Computed values

According to DFT-PBE, SnGe2Se2Te (space group P3m1) (-0.75% uniaxial strain along [11-20]) has an energy relative to the unstrained cell of 0.292 meV/atom and a uniaxial stress, positive in tension of -0.440 GPa.
According to rev-vdW-DF2, ordered GaTe<sub>0.5</sub>Se<sub>0.5</sub> (space group P3m1) (remark: doubtful: the gap is so narrow that the bands may be inverted) has a mean electron effective mass of 0.06 m_e.
At the MACE-MPA-0 (machine-learned potential) level, Al4P3As (space group Cm) (remark: without LO-TO splitting) shows a highest zone-center phonon frequency of 412 cm-1.
According to DFT-PBE, CaAgP (space group P-62m) (+1.5% uniaxial strain along [0001], other dimensions held) has a calculated band gap of 0.00 eV.
According to PBE+U, HfVO4 (space group P21) (spins ferromagnetic) has a largest spin moment on one atom of 1.045 μB.
At the DFT-PBEsol level, alpha-quartz SiO<sub>2</sub> shows a formation energy of -2.88 eV/atom. When SiO2 (P3121) is measured, the formation enthalpy is -217.5 kcal/mol (quartz, 298 K).
At the MACE-MPA-0 (machine-learned potential) level, half-Heusler HoAuSn (+3% biaxial strain in the (001) plane, other dimensions held) shows an energy relative to the unstrained cell of 26.57 meV/atom and a mean in-plane stress, positive in tension of 5.349 GPa.
According to DFT-PBEsol, ScSnSe<sub>2</sub>I (space group I-4m2) has a bulk modulus of 41 GPa.
According to DFT-PBEsol, ordered Ge<sub>0.625</sub>Si<sub>0.375</sub> (space group Pmm2) (+0.75% uniaxial strain along [100]) has a volume of 21.9 Å³/atom.
According to DFT-r2SCAN, LaLiOS (space group P4/nmm) (remark: doubtful: it includes the strain energy of another functional's geometry) has a formation energy of -2.77 eV/atom.
According to PET-OMat-S (machine-learned potential), Sn3GeSi (space group R3m) (-3% biaxial strain in the (0001) plane, other dimensions held) has an energy relative to the unstrained cell of 20.38 meV/atom and a mean in-plane stress, positive in tension of -3.792 GPa.
At the AM05 level, HfZr3O8 (space group P-4m2) (remark: doubtful) shows a hole mass (harmonic mean over directions) of 1.221 m_e.